| crystal | space group | method | elastic Debye temperature θ_D [K] |
|---|---|---|---|
| RbLiZnO2 (rubidium lithium zinc oxide) | No. 12 | PBEsol | 357.2 |
| GeHf3O8 | No. 10 | r2SCAN | 534.2 |
| TlAl3P4 | P3m1 | PBEsol | 373.5 |
| Y2SiS | R-3m | HSEsol | 384.1 |
| SrAc2S2H4 | No. 139 | SOGGA | 321.3 |
| TiSiC2 | No. 115 | LDA | 596.1 |
| La2Pt2Hg intermetallic | No. 71 | HSE06 | 182.1 |
| VW2NbC4 (vanadium tungsten niobium carbide) | No. 65 | PBEsol | 657.0 |
| Be2SeTe | I-42d | PBEsol | 381.4 |
| Sr2Ag2Al intermetallic | No. 71 | PBEsol | 216.7 |
| RuIr3 intermetallic | No. 47 | r2SCAN | 478.4 |
| RbCa2Cl5 (rubidium calcium chloride) | No. 71 | PBEsol | 250.0 |
| La3Ti3Al2C2 | Fmmm | PET-MAD-S 1.6 (machine-learned potential) | 346.5 |
| ZnNiO2 (zinc nickel oxide) | No. 47 | rigid-ion Morse (force field) | 636.6 |
| AuAg2Zn intermetallic | No. 123 | PBEsol | 215.8 |
| BeHgZn2Te4 (beryllium mercury zinc telluride) | No. 115 | PBEsol | 209.6 |
| ordered NaBa0.5Sr0.5Bi | No. 115 | N12 | 136.3 |
| ordered Sr0.25Ba0.75S | No. 123 | PBEsol | 268.3 |
| ordered Zr0.25Ti0.25Hf0.5O2 | No. 71 | PBEsol | 545.7 |
| ordered Ba0.8Ca0.2Te | No. 166 | PBEsol | 184.4 |
| PbGe3 (lead germanide) | No. 63 | PBEsol | 229.9 |
| ordered ScAs0.25Sb0.75 | No. 65 | PBEsol | 318.2 |
| LaScGe2O7 | No. 5 | PBEsol | 423.4 |
| Au2Ag5 intermetallic | No. 12 | PBEsol | 207.4 |
| Rb2KAt3 | No. 164 | LDA | 103.8 |
| RbGdIn2I6 (rubidium gadolinium indium iodide) | No. 146 | HSE06 | 68.21 |
| Sn3ZnSeTe3 | No. 38 | PET-MAD-S 1.6 (machine-learned potential) | 169.0 |
| ordered Hf0.5Ti0.5O2 | No. 13 | r2SCAN | 425.6 |
| NiSn2 intermetallic | No. 225 | PBEsol | 254.4 |
| MgPb2SnTe3S | No. 6 | PBEsol | 184.8 |
| Sc2HfCu intermetallic | No. 123 | HSE06 | 299.9 |
| NbZn2Mg | P4/mmm | PBEsol | 423.2 |